According to HISS, trigonal AlHf₂Ni₄Zn (P3̄m1, trigonal) has a density of states within about 0.4 eV of the Fermi level of 0.444 states/eV per atom.

At the PBEsol level, rhombohedral Cr₂Hf₂N₅Zr (R3̄m, rhombohedral) shows a density of states within about 0.4 eV of the Fermi level of 0.378 states/eV per atom, a spin polarisation near the Fermi level of 9.92 % and a largest spin moment on one atom of 2.150 μB.

At the rev-vdW-DF2 level, a neutral missing ruthenium atom (v_Ru) in tetragonal GePRu₂Y (I4mm, tetragonal) (25-atom supercell) shows a density of states within about 0.4 eV of the Fermi level of 0.454 states/eV per atom.

According to TM, rhombohedral Pd₃Te₂ (R32, rhombohedral) has a density of states within about 0.4 eV of the Fermi level of 0.385 states/eV per atom.

According to rev-vdW-DF2, germanium-site iridium (Ir_Ge) (site 1 of 2) in trigonal GePt₂ (P31m, trigonal) (1/9 substitution) has a density of states within about 0.4 eV of the Fermi level of 0.526 states/eV per atom.

At the r²SCAN level, Sc substituting for Sr in SrCa2LaIr (P4/mmm) (16.7% Sc) shows a density of states within about 0.4 eV of the Fermi level of 0.742 states/eV per atom.

At the HSE06 level, a neutral Zr vacancy in Zr2Zn3 (P4/mbm) (30-atom cell) shows a density of states within about 0.4 eV of the Fermi level of 0.476 states/eV per atom.

At the HSE12 level, a neutral Si vacancy (12-fold site) in Mn6B2Si (Immm) (36-atom cell) shows a density of states within about 0.4 eV of the Fermi level of 0.297 states/eV per atom, a spin polarisation near the Fermi level of -19.65 %, a net spin moment of the cell of 74.2 μB and a largest spin moment on one atom of 3.406 μB.